Simulation summary

1. lone Ru adatom on a double pseudomorphic Ag layer supported on Ru(0001): r2SCAN+rVV10 (remark: not checked against measurements; the adatom is only metastable, as it can enter the surface; the adatom is metastable, as it's lower once it enters or rearranges the surface; a lower route may have been missed; the added element's arrangement is assumed) exchange diffusion barrier with a surface atom 0.626 eV
2. a single W adatom on Al(111) with In in a quarter of its top layer: r2SCAN+rVV10 (remark: not checked against measurements; a lower route may have been missed; the adatom is metastable, as it's lower once it enters or rearranges the surface; functionals disagree on its spin; the added element's arrangement is assumed) exchange diffusion barrier with a surface atom 0.717 eV
3. single Ru adatom on a pseudomorphic Ru overlayer one atomic layer thick on Pt(111): DFT-PBEsol (remark: not checked against measurements; a lower route may have been missed; the added element's arrangement is assumed) exchange diffusion barrier with a surface atom 1.339 eV